Calculated properties

When an In atom (bonded to 6 O; to 5 O without the defect; 3.95 Å from the defect) at interstitial H (charge -1; as H on metal; nearest metals Ga at 1.6 Å, In at 2.1 Å, In at 2.7 Å, Zn at 3.3 Å and In at 3.4 Å) in amorphous InGaZnO4 is calculated with r²SCAN (remark: not checked against measurements; a learned potential made the glass; usually not the lowest form at this charge; without the cell's charged background, about 0.2 eV higher per unit of positive charge; with the core hole its sign may differ), the initial-state In 1s core-level binding energy shift relative to the In average in the defect-free film is 0.04 eV and the initial-state contribution to the In 1s binding energy shift, referenced to the same atom with no defect present is -0.03 eV.